Simulation summary

Compound & Symmetry & Case & Method & Calculated band-gap energy [eV] & expt. \\
\hline
monoclinic ZrTiS$_2$Se$_2$ & Pm, no. 6 & freestanding sheet, 2 monolayers & DFT-PBE & 0.00 & - \\
alpha-cristobalite GeO2 & P41212 & - & DFT-HSE06 & 5.13 & GeO2 (amorphous): optical gap = 5.63 eV \\
rock-salt TaC & Fm-3m, no. 225 & - & RPBE & 0.00 & - \\
orthorhombic In$_2$AlGaAsSb$_3$ & Amm2, no. 38 & - & LAK & 0.00 & - \\
Ta3Ge4Si2 & C2 & (001) surface, 13.4 Å film & optB88-vdW & 0.00 & - \\
Ga3TeSe2 & Cm & sheet, 2 layers & PBE0@PBE & 2.54 & - \\
monoclinic SnGeO$_4$ & P2$_1$/c, no. 14 & - & DFT-HSE06 & 2.90 & - \\
rhombohedral InGaSSe & R3m, no. 160 & - & revPBE+D3(BJ)+SOC & 0.83 & - \\